DFT results

Task: estimate the r2SCAN+rVV10 result for GdAg14Cd6InSn6Te14Se14 (space group #1).
Answer: heat of formation -0.3 eV/atom

Q: What does r2SCAN give for NaAlGe2P4 (space group #7)?
A: The magnetic moment per atom is 0.0 μB/atom.

Q: What does r2SCAN give for Ir3S8 (space group #148)?
A: The bulk modulus B0 is 124 GPa.

Q: What does r2SCAN give for BaCu3Si (space group #51)?
A: The atomic volume is 22 Å³ per atom.

Task: estimate the r2SCAN+rVV10 result for a (010)-oriented HgIn6Te4 surface (space group #2).
Answer: surface energy per unit area 0.4 J m⁻²

Q: What does r2SCAN give for Ti4Hg4C3 (space group #164) (non-spin-polarized)?
A: The heat of formation is -0.6 eV/atom.

Q: What does HSE06 give for double perovskite Ba2CdWO6 (space group #225)?
A: The calculated minimum direct energy gap is 4.74 eV and the calculated band gap with SOC is 4.45 eV.

Q: What does r2SCAN give for the (0001) surface of ScTaMnCo3 (space group R3m)?
A: The surface energy per unit area is 2.2 J m⁻².

Task: estimate the r2SCAN result for Mo3Si4 (space group #139).
Answer: bulk modulus B0 227 GPa

Q: What does r2SCAN give for a (015)-oriented Ni2Pt7 surface (space group #71)?
A: The surface energy per unit area is 1.7 J m⁻².

Task: estimate the r2SCAN result for Ba4Mg(CN2)4F2 (space group #14).
Answer: ρ_calc 4.47 g/cm³, formation energy with respect to competing phases -26 meV per atom and cohesive energy (E_coh) 5.67 eV/atom

Task: estimate the r2SCAN result for Rb3IrO5 (space group Cmcm).
Answer: net magnetization 0.00 T and min(E_non-FM) − EFM -8 meV per magnetic atom